{"compound": "AlBNAs", "space_group": "R3m, No. 160", "system": "under biaxial strain of -2.25% in the (10-10) plane", "method": "PBEsol", "energy relative to the unstrained cell [meV/atom]": 15.12, "mean in-plane stress, positive in tension [GPa]": -8.890}
{"compound": "Pb2ZrNbO6", "space_group": "P4/mmm", "system": "+2.4% uniaxial strain along [100]", "method": "PET-OMAD-S (machine-learned potential)", "energy relative to the unstrained cell [meV/atom]": 3.231, "uniaxial stress, positive in tension [GPa]": 3.181}
{"compound": "MgAgAs-type LuNiSb", "system": "under biaxial strain of +3.6% in the (111) plane", "method": "MACE-MPA-0 (machine-learned potential)", "energy relative to the unstrained cell [meV/atom]": 29.56, "mean in-plane stress, positive in tension [GPa]": 6.037}
{"compound": "filled skutterudite LaRu4P12", "system": "-2.4% (111) biaxial strain, out-of-plane dimension fixed", "method": "PET-OMAD-S (machine-learned potential)", "energy relative to the unstrained cell [meV/atom]": 22.42, "mean in-plane stress, positive in tension [GPa]": -10.38}
{"compound": "AuAg3", "space_group": "Pmmn, No. 59", "system": "uniaxially strained by +2.4% along [010]", "method": "PBEsol", "remark": "doubtful", "energy relative to the unstrained cell [meV/atom]": 3.844}
{"compound": "4H-SiC", "system": "under biaxial strain of +0.5% in the (10-10) plane", "method": "GFN1-xTB (tight binding)", "energy relative to the unstrained cell [meV/atom]": 0.793, "mean in-plane stress, positive in tension [GPa]": 2.243}
{"compound": "Ge4SSe2Te", "space_group": "Pm, No. 6", "system": "under biaxial strain of -0.5% in the (001) plane", "method": "rev-vdW-DF2", "energy relative to the unstrained cell [meV/atom]": 0.426, "mean in-plane stress, positive in tension [GPa]": -0.474}
{"compound": "SnGe3Se2Te2", "space_group": "Pm", "system": "-1.5% biaxial strain in the (001) plane, other dimensions held", "method": "rev-vdW-DF2", "energy relative to the unstrained cell [meV/atom]": 3.737, "mean in-plane stress, positive in tension [GPa]": -1.455}